According to optB88-vdW on rev-vdW-DF2 geometries, an ordered monolayer of the thiol C12H26S (R-SH → RS* + ½ H2, R = dodecyl) on clean Ni(111) (Γ = 3.85 molecules nm⁻², 1/cell) (remark: not checked against measurements; uncertain by about 0.2 μB) has a change in the ferromagnetic slab's spin moment on coating of -0.4 μB per molecule.
At the r2SCAN+rVV10 on rev-vdW-DF2 geometries level, an ordered monolayer of the carboxylic acid C12H24O3 (R-COOH → RCOO* + ½ H2, R = 11-hydroxyundecyl) on clean Co(0001) (Γ = 4.76 molecules nm⁻², 1/cell) (remark: not checked against measurements; uncertain by about 0.2 μB) shows a change in the ferromagnetic slab's spin moment on coating of 0.2 μB per molecule.